Calculated properties

compound & symmetry & system & functional & remark & result & experimental value \\
\hline
TlCu4Se3 & P4/mmm & - & DFT-r2SCAN & - & formation energy from the elements -0.24 eV/atom & - \\
monoclinic lanthanum aluminum rhodium oxide La$_{24}$Al$_{7}$RhO$_{48}$ & No. 8 & - & DFT-PBEsol & - & mass per unit volume 5.96 g/cm3; energy relative to competing phases 60 meV atom⁻¹ & - \\
SrIn2P2 & P63/mmc & (10-10) surface & DFT-r2SCAN & - & WF 3.23 eV & - \\
orthorhombic BaAu$_{5}$Ga$_{3}$ intermetallic & No. 63 & neutral Ga vacancy defect (VGa) & DFT-r2SCAN & - & ΔM$_{tot}$ per vacancy 0.00 μ_B & - \\
orthorhombic La$_{3}$Zn$_{2}$Ga$_{9}$ intermetallic & No. 71 & - & DFT-r2SCAN & - & shear modulus μ 45 GPa; elastic modulus 112 GPa & - \\
monoclinic zinc cobalt iron oxide ZnCo$_{3}$Fe$_{8}$O$_{16}$ & No. 8 & - & r²SCAN+U & - & shear modulus μ 72 GPa; elastic modulus 192 GPa & - \\
spinel Ni$_{3}$O$_{4}$ & - & - & DFT-r2SCAN & - & formation energy from the elements -1.13 eV/atom & - \\
rhombohedral indium selenide In$_{3}$Se$_{4}$ & No. 166 & - & DFT-r2SCAN & - & volume 26.1 Å³ per atom & - \\
monoclinic RbZn$_{4}$(BO$_{3}$)$_{3}$ & No. 13 & - & DFT-r2SCAN & - & mass per unit volume 4.00 g/cm3; energy relative to competing phases 4 meV atom⁻¹; cohesive energy per atom 5.12 eV/atom & - \\
hexagonal thallium tantalum sulfide TlTa$_{2}$S$_{4}$ & No. 187 & - & r²SCAN+rVV10 & - & bulk modulus 60 GPa & - \\
tetragonal calcium iridium germanide CaIr$_{2}$Ge$_{2}$ & No. 139 & - & DFT-r2SCAN & - & formation energy from the elements -0.74 eV/atom & - \\
tetragonal scandium titanium arsenide ScTi$_{3}$As$_{2}$ & No. 107 & - & DFT-r2SCAN & - & volume 16.9 Å³ per atom & - \\
tetragonal lanthanum ruthenium germanide LaRu$_{2}$Ge$_{2}$ & No. 139 & - & DFT-r2SCAN & - & formation energy from the elements -0.74 eV/atom & - \\
K2MgZnF6 & P4/mmm & - & r²SCAN+rVV10 & - & effective mass of electrons 0.55 m0 & - \\
tetragonal barium zinc zirconium oxide Ba$_{15}$ZnZr$_{10}$O$_{35}$ & No. 82 & ISPIN = 1 & DFT-r2SCAN & - & formation energy from the elements -3.35 eV/atom & - \\
Bi2PdO4 & P4/ncc & - & DFT-r2SCAN & - & formation energy from the elements -1.10 eV/atom & - \\
tetragonal bismuth zirconium oxide BiZr$_{2}$O$_{2}$(103) surface & No. 139 & - & r²SCAN+rVV10 & - & WF 3.58 eV & - \\
hexagonal terbium indium antimonide Tb$_{10}$In$_{3}$Sb$_{3}$ & No. 189 & - & r²SCAN+rVV10 & - & formation energy from the elements -0.85 eV/atom & - \\
LaAu2In3 & C2/m & (31-2) surface & DFT-r2SCAN & - & WF 3.85 eV & - \\
Cu2AlBS4 & I-4 & - & the study of doping limits (r²SCAN+rVV10, against HSE06's band edges) & - & n-type dopability limit below the conduction-band minimum (CBM) 1.46 eV; p-type dopability limit above the valence band edge -0.27 eV; higher of the two doping limits, each measured into the gap from its band edge 1.46 eV & - \\
Cu2BeSnTe4 & I-4 & (100) surface, slab: large & the study of adsorption in HSE06 (starting from r²SCAN's structures) & - & HSE06 adsorption energy of CO -0.51 eV & - \\
rhombohedral lead copper tin telluride Pb$_{7}$CuSn$_{24}$Te$_{32}$ & No. 160 & - & DFT-r2SCAN & - & formation energy from the elements -0.30 eV/atom & - \\
orthorhombic iridium disulfide & No. 62 & - & DFT-r2SCAN & - & mass per unit volume 8.43 g/cm3; energy relative to competing phases -50 meV atom⁻¹; cohesive energy per atom 4.86 eV/atom & density 8.43 g/cm³ (orthorhombic), cohesive energy 4.77 eV per atom \\
orthorhombic yttrium tin antimonide Y$_{2}$SnSb & No. 63 & - & r²SCAN+rVV10 & - & bulk modulus 67 GPa & - \\
orthorhombic Y$_{11}$Ni$_{4}$In$_{9}$ intermetallic & No. 65 & - & DFT-r2SCAN & - & total magnetic moment per atom 0.00 Bohr magnetons per atom & - \\
triclinic Ga$_{8}$Al$_{8}$As$_{8}$P$_{7}$N & No. 1 & - & HSEsol & - & formation energy from the elements -0.52 eV/atom & - \\
rhombohedral platinum titanium sulfide Pt$_{11}$TiS$_{24}$ & No. 148 & - & rev-vdW-DF2 & - & formation energy from the elements -0.47 eV/atom & - \\
orthorhombic cesium lanthanum cadmium sulfide CsLaCdS$_{3}$ & No. 63 & - & DFT-HSE06 & - & computed minimum direct band gap 3.64 eV & - \\
tetragonal lanthanum molybdenum nitride La$_{3}$Mo$_{2}$N$_{6}$ & No. 139 & - & DFT-r2SCAN & - & total magnetic moment per atom 0.00 Bohr magnetons per atom & - \\
orthorhombic MoNi$_{2}$Rh intermetallic & No. 25 & - & DFT-r2SCAN & - & total magnetic moment per atom 0.00 Bohr magnetons per atom & - \\
orthorhombic silver mercury bromide AgHgBr$_{3}$ & No. 36 & - & DFT-HSE06 & - & computed minimum direct band gap 2.09 eV & - \\
CoHf7Zr8O32 & I-42m & - & DFT-r2SCAN & the magnetic order is undecided & largest site-resolved magnetic moment 3.04 μ_B; saturation magnetisation μ_0M_s 0.11 T; E(lowest non-FM order) − E(FM) -1 meV per magnetic atom & - \\